Computed values

DFT-PBEsol gives Ge3Si11 [R3m] (+2.4% uniaxial strain along [1-100]) a strain energy per atom of 5.538 meV/atom and an axial stress under uniaxial loading (tensile positive) of 3.597 GPa.
AM05 predicts that monoclinic Mg2ZnO3 [Cc, #9] (under biaxial strain of +2.4% in the (001) plane, other dimensions fixed) has a calculated direct gap Eg,dir of 2.264 eV.